Calculated properties

4Hb-TaSe₂, sulfur replacing selenium (site 2 of 2), substituted fraction x = 1/32; rVV10 (remark: doubtful: the cell isn't fully relaxed); substitution energy -0.7 eV
PtPdSi in Pm, arsenic replacing silicon (site 3 of 3), substituted fraction x = 1/12; OFR2 (remark: doubtful: it includes the strain energy of another functional's geometry); substitution energy 1.4 eV
Ag₃PSe₄ in P4̄3n, silicon replacing phosphorus, substituted fraction x = 1/4; DFT-HSE06 (remark: doubtful: it includes the strain energy of another functional's geometry); substitution energy -0.7 eV
Rb₂ZrClBr₅ in I4mm, sulfur replacing chlorine, substituted fraction x = 1/4; DFT-HSE06 (remark: doubtful: it includes the strain energy of another functional's geometry); substitution energy 3.3 eV
Ir3Co in C2/m, Pd substituting for Ir (next to 3 Co and 9 Ir), 1 in 27; DFT-PBEsol; substitution energy 0.3 eV
MgCu2SiS4 in Pmn21, Ag substituting for Cu, 1 in 8; DFT-r2SCAN; substitution energy 0.4 eV
Sr2Cu3ZnSn4 in C222, Al substituting for Sn (site 1 of 3), 1 in 12; r²SCAN+SOC (remark: doubtful: it includes the strain energy of another functional's geometry); substitution energy 0.1 eV
MgTi₂Nb in P4/mmm, vanadium replacing titanium, substituted fraction x = 1/16; DFT-HSE06 (remark: doubtful: it includes the strain energy of another functional's geometry); substitution energy 0.2 eV
BaPd₂P₄ in I4/mmm, oxygen replacing phosphorus, substituted fraction x = 1/16; r²SCAN+D3(BJ); substitution energy -0.5 eV
Zr2Se in P63/mmc, S substituting for Se, 1 in 8; DFT-HSE06; substitution energy -0.5 eV
NiAg₂Al₅ in R3m, gold replacing silver (next to 6 Ag and 6 Al), substituted fraction x = 1/8; r²SCAN+SOC (remark: doubtful: it includes the strain energy of another functional's geometry); substitution energy -0.5 eV
δ-AuSn in P63/mmc, Pb substituting for Au, 1 in 16; BEEF-vdW (remark: doubtful: it includes the strain energy of another functional's geometry); substitution energy 1.1 eV